gas-phase reaction Hf(N(CH3)2)4 + cyclo[CH2SiH2CH2SiH2] → Hf(CH2SiH2CH2SiH2N(CH3)2)(N(CH3)2)3, second reactant: a molecular model of a carbosilane ring of two Si; surface modeled: a low-k organosilicate | ωB97X-D3(BJ) (remark: the new group bends back onto the metal, which a surface may not allow) | Hirshfeld charge on Hf in the product 0.65 e | net atomic charge on the product's reaction-site Si from Hirshfeld population analysis 0.37 e
gas-phase reaction Hf(MeCp)2(CH3)2 + cyclo[OSiH2OSiH2OSiH2] → Hf(OSiH2OSiH2OSiH2CH3)(MeCp)2(CH3), second reactant: a molecular model of a siloxane ring of three Si; surface modeled: silica | ωB97X-D3(BJ) | Hirshfeld charge on Hf in the product 0.58 e | net atomic charge on the product's reaction-site Si from Hirshfeld population analysis 0.42 e
gas-phase reaction Hf(CH3)2Cp2 + cyclo[OSiH2OSiH2OSiH2OSiH2] → Hf(OSiH2OSiH2OSiH2OSiH2CH3)(CH3)Cp2, second reactant: a molecular model of a siloxane ring of four Si; surface modeled: silica | ωB97X-D3(BJ) | Hirshfeld charge on Hf in the product 0.58 e | net atomic charge on the product's reaction-site Si from Hirshfeld population analysis 0.41 e
the gas-phase reaction HfCpCl3 + cyclo[CH2SiH2CH2SiH2] → Hf(CH2SiH2CH2SiH2(cyclo[CHCHCHCHCH]))Cl3, second reactant: a molecular model of a carbosilane ring of two Si; surface modeled: a low-k organosilicate | ωB97X-D3(BJ) (remark: the new group bends back onto the metal, which a surface may not allow) | Hirshfeld charge on Hf in the product 0.63 e | net atomic charge on the product's reaction-site Si from Hirshfeld population analysis 0.36 e
gas-phase reaction Hf(CH3O)3Cp + cyclo[OSiH2OSiH2OSiH2] → Hf(OSiH2OSiH2OSiH2OCH3)(CH3O)2Cp, second reactant: a molecular model of a siloxane ring of three Si; surface modeled: silica | ωB97X-D3(BJ) (remark: the new group bends back onto the metal, which a surface may not allow; a species has a lower, rearranged form; the bond is only partly broken in the product) | Hirshfeld charge on Hf in the product 0.70 e | net atomic charge on the product's reaction-site Si from Hirshfeld population analysis 0.47 e
gas-phase reaction HfI4 + Si(O)(OSiH3)2 → Hf(OSiI(OSiH3)2)I3, second reactant: a molecular model of a silanone, which is an Si=O; surface modeled: silica | ωB97X-D3(BJ) | Hirshfeld charge on Hf in the product 0.55 e | net atomic charge on the product's reaction-site Si from Hirshfeld population analysis 0.52 e
gas-phase reaction Hf(CH3O)(MeCp)2(CH3) + cyclo[OSiH2OSiH2] → Hf(OSiH2OSiH2CH3)(CH3O)(MeCp)2, second reactant: a molecular model of a siloxane ring of two Si; surface modeled: silica | ωB97X-D3(BJ) | Hirshfeld charge on Hf in the product 0.63 e | net atomic charge on the product's reaction-site Si from Hirshfeld population analysis 0.40 e
the gas-phase reaction HfCl4 + Si(O)(OSiH3)2 → Hf(OSiCl(OSiH3)2)Cl3, second reactant: a molecular model of a silanone, which is an Si=O; surface modeled: silica | ωB97X-D3(BJ) | Hirshfeld charge on Hf in the product 0.71 e | net atomic charge on the product's reaction-site Si from Hirshfeld population analysis 0.55 e